With r2SCAN, we obtain for PtTi3C2 [No. 194] a mean atomic volume of 12.1 A^3/atom.
Calculations on ScSr2O3 [No. 71] with r2SCAN yield a mean atomic volume of 14.7 A^3/atom.